First-principles data

When a surface Si atom (bonded to 4 Ni and Si, and to N of the adsorbate; 0.1 Å above the adsorbate-free surface's top heavy atom; one of 2 alike) beside intact adsorbed Hf(NMe2)4 on clean NiSi(010) surface (indexed in Pnma with b as the shortest axis) (surface coverage 0.44 nm⁻²) is calculated with r2SCAN+rVV10 (remark: the thin slab distorts; the surface is metastable, as it has a lower form; partly dissociated, with a bond stretched by over 18%), the min. Si-Ni bond distance is 2.27 Å, the maximum Si–Ni bond length is 2.41 Å, the d_Si-Si is 2.48 Å and the Si–N bond length to the adsorbate is 1.86 Å.